DFT results

Calculations on chromium sulfur bromide [Pmmn] with r2SCAN+rVV10 yield a m*_DOS,e of 3.46 m₀, a lightest principal electron mass of 0.23 m₀, an effective electron mass mn* in the direction of largest mass of 33.4 m₀, an energy of the next band above the CBM at the same k-point, relative to the CBM of 0.00 eV, a hole DOS mass of 0.87 m₀ and a smallest principal effective mass of holes of 0.50 m₀.
Calculations on Tl2SiS3 [P-1] with DFT (r2SCAN) yield a m*_DOS,e of 1.13 m₀, a lightest principal electron mass of 0.30 m₀, an effective electron mass mn* in the direction of largest mass of 1.80 m₀, an energy of the next band above the CBM at the same k-point, relative to the CBM of 1.15 eV, a hole DOS mass of 2.36 m₀ and a smallest principal effective mass of holes of 0.67 m₀.